[rev-vdW-DF2] reaction Rh(MeCp)(chd)* → Rh(chd)* + (MeCp)* on Rh(211) precovered with 7.9 NH per nm², 1.78 nm² cell, chd: 1,3-cyclohexadiene (remark: getting through the layer probably has a higher barrier): d(Rh–C) at the transition state for the bond being cleaved = 2.54 Å, transition-state imaginary-mode wavenumber with immobile slab atoms, sign dropped = 75 cm⁻¹, transition-state net Bader charge of the adsorbate = -0.27 e, ΔZPE‡ (forward) = -0.10 eV
[rev-vdW-DF2] reaction Rh(CH2CHCH)* → Rh* + CH2CHCH* on Al/Rh-terminated RhAl(110) precovered with 11.9 Al per nm², 1.01 nm² cell (remark: the saddle has no imaginary mode on a rigid slab; the surface itself rearranges): d(Rh–C) at the transition state for the bond being cleaved = 3.34 Å, ΔZPE‡ (forward) = -0.01 eV